| compound | case | theory | remark | result |
|---|---|---|---|---|
| CH3CNHCH adsorbed on the Ir (111) facet | - | RPBE//rev-vdW-DF2 | the same calculation in rev-vdW-DF2 missed its lab check | reaction energy to form it from the gases CH4, NH3 and H2 3.44 eV |
| bare GaAs(110) | C atom (bonded to 2 H, C and S) of intact adsorbed EtSH, coverage 0.74 per nm² | HSE06 ΔSCF on r2SCAN+rVV10 geometries | not checked against measurements; less sure, as electrons probably drifted into a level that the hole pulls down | core-level C 1s binding-energy shift (relative to C bonded to 2 H, C and S in gaseous EtSH) -0.73 eV |
| fluorinated monoclinic HfO2(-111), with 18.3 F per nm² | O atom (bonded to C; one of 5 alike) of intact adsorbed Mo(CO)6, coverage 0.76 per nm² | r2SCAN on r2SCAN+rVV10 geometries | the surface is metastable, as it has a lower form; a bond of the surface opens | O Bader charge (ground state) -1.13 e; Bader charge of O with the core hole (hole charge included) -0.67 e; increase in the adsorbate's Bader electron population with the core hole (an overestimate of the charge transfer) 0.05; range (max − min) of O 1s shifts over like atoms in the initial-state approximation 0.43 eV |
| single gas-phase pair of neutral Mo and Sb atoms | collision treated classically, repulsive wall only, lowest state found, as a function of relative translational energy | scalar-relativistic ωB97M-V | not checked against measurements | cross section for momentum transfer at an energy of 100 eV 5.47 Å²; cross section for momentum transfer at an energy of 300 eV 3.42 Å²; cross section for momentum transfer at an energy of 1000 eV 1.89 Å²; cross section for momentum transfer at an energy of 3000 eV 1.03 Å² |
| SiH2N(CH3)2 on Si-terminated hexagonal MoSi2(10-11) | - | rev-vdW-DF2 | the surface itself rearranges; some starts fell apart, so it may be short-lived | length of the longest Si-H bond within the adsorbed species 1.74 Å |
| single gas-phase pair of neutral Cr and Ge atoms | pair energy minus the sum of the isolated-atom energies, lowest state found | scalar-relativistic CCSD(T) | not checked against measurements | interaction energy at a separation of 1.2 Å 40.44 eV; interaction energy at a separation of 1.3 Å 25.27 eV; interaction energy at a separation of 1.4 Å 15.74 eV; interaction energy at a separation of 1.5 Å 9.620 eV; interaction energy at a separation of 1.6 Å 5.640 eV; interaction energy at a separation of 1.8 Å 1.378 eV |
| amorphous In-Ga-Zn oxide (In:Ga:Zn = 2:1:1) | O atom (bonded to 3 In and 1 Zn at 2.04 to 2.23 Å), defect-free, quenched sample 6 | LAK on r2SCAN geometries | such values missed their lab check; a learned potential made the glass | C_Q(¹⁷O) -1.69 MHz |
| indium zinc oxide (amorphous, 1 In per 5 Zn) | In atom (bonded to 5 O at 2.08 to 2.25 Å), pristine structure from quench run 1 | DFT (r2SCAN) | such values missed their lab check, which had only other elements; a learned potential made the glass | ¹¹⁵In nuclear quadrupole coupling constant (C_Q) -165 MHz; EFG asymmetry parameter η 0.48 |